Computed values

When the initial uptake of SiCl4 with no inhibitor on bare Si(100), with buckled dimers (p(2×2)) versus methylated amorphous SiO2 (a model of SiOCH), with 2.8 Si-CH3 and 1.4 OH per nm² (precursor partial pressure 10 Pa) is calculated with transition-state theory on rev-vdW-DF2//r2SCAN+rVV10 (no better than guessing on published processes) (remark: this method missed its lab check on sticking probabilities; first steps on ideal surfaces, not a film's selectivity; one patch of a glass that a learned potential made; the slab may have a lower form; this approach missed its lab check on selectivity; uptake on bare Si may be too low), the log10 of the uptake rate on bare Si over that on SiOCH (400 °C) is 5.9 and the log10 of the uptake rate on bare Si over that on SiOCH (500 °C) is 5.1.